Calculated properties

crystal & symmetry & theory & result \\
\hline
Pd3In2Sn3 & R-3m & MACE-MPA-0 (machine-learned potential) & Hill-averaged shear modulus G_H 17.69 GPa; modulus of elasticity (Hill average) 48.93 GPa; elastic tensor component C11 77.07 GPa; elastic tensor component C12 54.44 GPa; elastic tensor component C13 67.05 GPa; elastic tensor component C33 128.9 GPa \\
SrLi2Ni & Cmcm & PET-OMat-S (machine-learned potential) & Hill-averaged shear modulus G_H 18.37 GPa; modulus of elasticity (Hill average) 44.77 GPa; Poisson's ratio (Voigt–Reuss–Hill average) 0.218; polycrystalline longitudinal sound velocity 4.122 km s⁻¹; isotropic aggregate V_S 2.475 km s⁻¹; Debye temperature derived from elastic moduli 290.1 K \\